First-principles data

We ran BEEF-vdW on orthorhombic Ag2CdGeS2Se2 (Fmm2) and found that its average volume per atom is 26.2 Å³ per atom.
When trigonal BeS2Zn (P3m1) (under uniaxial strain of -2% in the [1-100] direction) is calculated with WC, the average volume per atom is 16.6 Å³ per atom.